DFT results

| Compound | Space group | System | Method | Distance between the Zr-O neighbours that the load stretches most (at 4.4% shear strain) [Å] | Distance between the Zr-O neighbours that the load stretches most (at 5.2% shear strain) [Å] | Distance between the Zr-O neighbours that the load stretches most (at 7% shear strain) [Å] |
|---|---|---|---|---|---|---|
| zirconium dioxide (ZrO2) | P4_2/nmc | tetragonal structure, in shear on (011) along [100], other stresses relaxed | DFT-r2SCAN | 2.623 | 2.755 | 2.982 |